RbBiSTe [R3m] | HSE06 hybrid DFT (remark: without LO-TO splitting) | highest-frequency Γ mode without LO–TO splitting: 208 cm-1
InAl3As3Bi [P3m1, trigonal] | r2SCAN meta-GGA (remark: without LO-TO splitting) | highest-frequency Γ mode without LO–TO splitting: 372 cm-1
InBrI2 [P-1, triclinic] | DFT-LDA (remark: without LO-TO splitting) | highest-frequency Γ mode without LO–TO splitting: 221 cm-1
SrInAlGe2 [P3m1, trigonal] | MACE-MPA-0 (machine-learned potential) (remark: without LO-TO splitting) | highest-frequency Γ mode without LO–TO splitting: 212 cm-1
CaMgPCl [R-3m] | r2SCAN+D3(BJ) (remark: without LO-TO splitting) | highest-frequency Γ mode without LO–TO splitting: 356 cm-1
ScGe2SbTe5 [Cm, monoclinic] | optB88-vdW (remark: without LO-TO splitting) | highest-frequency Γ mode without LO–TO splitting: 196 cm-1
MgAs2O6 [P-31m, trigonal] | vdW-DF-C09 (remark: without LO-TO splitting) | highest-frequency Γ mode without LO–TO splitting: 698 cm-1
RaS2 [C2/c, monoclinic], -0.8% biaxial strain in the (001) plane | HISS (remark: without LO-TO splitting) | highest-frequency Γ mode without LO–TO splitting: 519 cm-1
ordered Cd0.2Zn0.8Te [R3m, rhombohedral] | PET-OMAD-S (machine-learned potential) (remark: without LO-TO splitting) | highest-frequency Γ mode without LO–TO splitting: 198 cm-1
Co5Pd [P-3m1] | r2SCAN meta-GGA (remark: without LO-TO splitting) | highest-frequency Γ mode without LO–TO splitting: 276 cm-1
ZrFeNiSi2 [I-4m2, tetragonal] | GGA-PBEsol (remark: without LO-TO splitting) | highest-frequency Γ mode without LO–TO splitting: 509 cm-1
CaHfSi2O7 [C2, monoclinic] | r2SCAN meta-GGA (remark: without LO-TO splitting) | highest-frequency Γ mode without LO–TO splitting: 1033 cm-1
Mn3Pt2 [P4/mmm, tetragonal], +2% uniaxial strain along [100], other dimensions held | GGA-PBEsol (remark: not the ground state; doubtful; without LO-TO splitting) | highest-frequency Γ mode without LO–TO splitting: 255 cm-1
Cd6PtAg [Amm2, orthorhombic] | r2SCAN meta-GGA (remark: without LO-TO splitting) | highest-frequency Γ mode without LO–TO splitting: 163 cm-1
MgCu2O4 [Pmna, orthorhombic] | PET-OMAD-S (machine-learned potential) (remark: without LO-TO splitting) | highest-frequency Γ mode without LO–TO splitting: 729 cm-1
Ba2CrVSO5 [I4mm], on the lattice of Ba2CrNbSO5 | SevenNet-0 (machine-learned potential) (remark: without LO-TO splitting) | highest-frequency Γ mode without LO–TO splitting: 586 cm-1
molybdenum trisulfide [Imma, orthorhombic], +1% biaxial strain in the (001) plane | GGA-PBEsol (remark: without LO-TO splitting) | highest-frequency Γ mode without LO–TO splitting: 462 cm-1
CrN2 [P-6m2] | WC (remark: without LO-TO splitting) | highest-frequency Γ mode without LO–TO splitting: 1157 cm-1
CaVZnF6 [P312, trigonal], on the lattice of SrVZnF6 | r2SCAN meta-GGA (remark: without LO-TO splitting) | highest-frequency Γ mode without LO–TO splitting: 400 cm-1
Be3Hg2ZnTe6 [P3m1, trigonal] | r2SCAN meta-GGA (remark: without LO-TO splitting) | highest-frequency Γ mode without LO–TO splitting: 484 cm-1
CaInGeH [P3m1, trigonal] | PET-MAD-S 1.6 (machine-learned potential) (remark: without LO-TO splitting) | highest-frequency Γ mode without LO–TO splitting: 1173 cm-1
ordered Cd0.5Zn0.5Se [Pmc21, orthorhombic] | HSE12s (remark: without LO-TO splitting) | highest-frequency Γ mode without LO–TO splitting: 211 cm-1
Y3AlN [Pm-3m, cubic] | GGA-PBEsol (remark: without LO-TO splitting) | highest-frequency Γ mode without LO–TO splitting: 434 cm-1
C54 titanium disilicide [Fddd, orthorhombic], +2.4% uniaxial strain along [100], other dimensions held | HSE06 hybrid DFT (remark: without LO-TO splitting) | highest-frequency Γ mode without LO–TO splitting: 437 cm-1